DFT results

compound	system	method	remark	most stable charge state [e]
an extra Sc atom in amorphous SiO2	Fermi level at mid-gap	PBEsol on r²SCAN geometries	not checked against measurements; a learned potential made the glass	1